When C on O's site next to F on O's site in HfZrO4 (Pc) (polar orthorhombic phase, Hf and Zr in alternate (001) planes, charge -2, spin 1/2, on the O site with 1 Hf and 2 Zr at a mean 2.11 Å and the O site with 2 Hf and 2 Zr at a mean 2.19 Å, about C1 symmetry, nucleus: Zr with 6 O at 2.11 to 2.43 Å and 1 F at 2.14 Å, with the most spin) is calculated with r2SCAN on HSE06 geometries, the net spin on the atom (in its Voronoi cell) is 0.381 electrons. We ran r2SCAN ΔSCF on the O atom (of those within 4 Å) whose 1s level changes most at an O vacancy holding two H (charge 0) in amorphous mixed oxide of indium, gallium and zinc in the atomic proportions 10:1:1 (remark: not checked against measurements; a learned potential made the glass; some sites include a lasting rearrangement of the glass) and found that its core-level O 1s binding-energy shift (relative to its element's mean in the defect-free film, mean over 7 sites) is -0.04 eV, its core-level O 1s binding-energy shift (relative to its element's mean in the defect-free film, lowest of 7 sites) is -0.70 eV, its core-level O 1s binding-energy shift (relative to its element's mean in the defect-free film, highest of 7 sites) is 0.37 eV and its scatter (1σ) of the core-level O 1s binding-energy shift (over 7 sites) is 0.36 eV. We ran DD-RSH-CAM on the point defect Gd_Mo in molybdenite (MoS2) (No. 194) (remark: this method missed its lab check) and found that its lowest stable charge is -2 e. When the gas-phase ligand exchange WH(O)F3 + SiH4 → WH2(O)F2 + SiH3F is calculated with r2SCAN-D4//ωB97X-D3(BJ) (remark: not checked against measurements), the reaction enthalpy at 298 K is 8.5 kJ/mol. When the decomposition of surface-bound CH3CH2OH to surface-bound CH3CHOH and H on Ru(0001) with 11.8 coadsorbed F atoms per nm² (supercell area of 1.02 nm²) is calculated with optB88-vdW//rev-vdW-DF2 (remark: the same calculation in rev-vdW-DF2 missed its lab check on clean surfaces' barriers; includes a transfer of charge that depends on the cell, and is probably overstated), the reverse activation barrier from the separately adsorbed products is 1.48 eV. We ran HSE06 on r2SCAN geometries on an O atom (bonded to 1 In, 2 Ga and 1 Zn; to 1 In and 3 Ga without the defect; 2.59 Å from the defect) at an O vacancy with one H 3.9 Å away (charge -1; as H on metal; the missing O was bonded to 1 In, 2 Ga and 1 Zn; the metals nearest to the vacant site are Zn at 1.5 Å, Ga at 1.8 Å, Ga at 2.1 Å, Zn at 2.6 Å and In at 3.6 Å) in amorphous mixed oxide of indium, gallium and zinc in the atomic proportions 2:3:1 (remark: such values missed their lab check; a learned potential made the glass; metals trap two of the electrons, and in HSE06 such forms are almost never as stable as charge +1; the sign means little, as η is near 1) and found that its quadrupole coupling C_Q of ¹⁷O is 4.62 MHz. We ran transition-state theory on r2SCAN+rVV10 on an individual Re atom on the (111) surface of Ag (remark: this method missed its lab check on barriers; only a scale, as the barrier is under 3 kT) and found that its rate per path of hopping in the easiest direction (25 °C) is 1.5e+11 s⁻¹, its rate per path of hopping in the easiest direction (100 °C) is 2.3e+11 s⁻¹, its rate per path of hopping in the easiest direction (250 °C) is 3.5e+11 s⁻¹ and its rate per path of hopping in the easiest direction (400 °C) is 4.5e+11 s⁻¹. When the point defect Fe_Ge in rutile GeO2 (No. 136) (N↑ − N↓ equivalent to 3 μB at q = +1 and 2 μB at q = 0) is calculated with HSE06 (remark: such barriers missed their lab check, and real ones can be far lower), the classical capture barrier from the configuration-coordinate curves (hole capture at charge 0) is 0.08 eV and the Marcus capture barrier (hole capture at charge 0) is 0.08 eV. When MeCpH adsorbed on Si-terminated ZrSi2(021) (axes c < a < b) (MeCpH: 1-methylcyclopentadiene) is calculated with rev-vdW-DF2, the zero-point energy change on adsorption is 0.02 eV, the net Bader charge on the adsorbate is -1.15 e, the work function change on adsorption (one adsorbate per 0.92 nm²) is -0.86 eV and the highest harmonic wavenumber of the adsorbate is 3000 cm-1. We ran DD-r2SCAN on the (Si_Al–Zn_Al) defect complex in alpha-Al2O3 (most stable geometry for each charge state) (remark: the pair may not be bound; not checked against measurements) and found that its relaxation volume (charge -2, Fermi level at the valence band top) is 14.7 Å³, its relaxation volume (charge -2, Fermi level at the conduction band bottom) is -1.4 Å³, its slope of the formation energy with tensile biaxial strain in the (001) plane (charge -2, Fermi level at the valence band top) is -639 meV/%, its slope of the formation energy with tensile strain under uniaxial stress along [100] (charge -2, Fermi level at the valence band top, minimum over orientations) is -249 meV/% and its slope of the formation energy with tensile strain under uniaxial stress along [100] (charge -2, Fermi level at the valence band top, maximum over orientations) is -209 meV/%. When the cleavage of the Si–O bond by H3PO4 in water for the Si(OSiH3)(OH)2-OSiH3 cluster model of SiO2 (+1 explicit H2O, [etchant] = 1 M, associative route) is calculated with PBE0-D3(BJ)/SMD//B3LYP-D4 (remark: this method missed its lab check), the Gibbs energy barrier at 25 °C (largest rise from the reactants or any minimum reached first) is 76.0 kJ/mol and the log10 of the Eyring rate per bond in s⁻¹ (25 °C, 1 mol/L of etchant) is -0.5. We ran HSE06 on the (C_As–Te_As) defect complex in zinc-blende GaAs (No. 216) (most stable geometry for each charge state) and found that its relaxation volume (charge 0) is -15.7 Å³, its slope of the formation energy with tensile biaxial strain in the (001) plane (charge 0, minimum over orientations) is 73 meV/%, its slope of the formation energy with tensile biaxial strain in the (001) plane (charge 0, maximum over orientations) is 85 meV/%, its slope of the formation energy with tensile strain under uniaxial stress along [110] (charge 0, minimum over orientations) is 28 meV/% and its slope of the formation energy with tensile strain under uniaxial stress along [110] (charge 0, maximum over orientations) is 43 meV/%. When Cu cluster with 6 atoms on H-covered Si(110), at one H per top Si atom (minimum-energy configuration found, non-reacted with the surface) is calculated with r2SCAN+rVV10 (remark: this method missed its lab check; includes a change of depth between the clusters; a larger cell may hold a lower, longer shape; rests on an intact structure that is metastable against reacting with the surface), the energy to split into adsorbed clusters of 4 and 2 atoms is 1.68 eV. We ran optB88-vdW//rev-vdW-DF2 on HCHO on acac-precovered Rh(111) (1.9 acac/nm²) (1.57 nm² cell, acac: acetylacetonate) (remark: the same calculation in rev-vdW-DF2 missed its lab check on clean surfaces) and found that its adsorption energy (negative if bound) is -1.15 eV. When the splitting of an adsorbed H2 molecule into 2 H adatoms on I-precovered Mo(321), I coverage 6.3 nm⁻² (supercell area of 1.11 nm²) is calculated with optB88-vdW//rev-vdW-DF2 (remark: the same calculation in rev-vdW-DF2 missed its lab check on clean surfaces' barriers; getting through the layer probably has a higher barrier; the saddle is mainly another motion than the bond's breaking), the reverse activation barrier from the separately adsorbed products is 1.18 eV and the energy of the transition state relative to the gas-phase reactant is 0.07 eV. We ran r2SCAN+rVV10 on one Ar atom in amorphous-phase Zr2Al2O7 (at rest in the lowest-energy site of one cell, centered 2.23 Å from the nearest atom of the pristine glass, shortest contact Ar–O 2.58 Å) (remark: a learned potential made the glass; bonds of the glass change) and found that its Bader charge of Ar is -0.03 e, its largest displacement of an atom of the glass is 0.75 Å and its strain energy of the glass is 0.47 eV.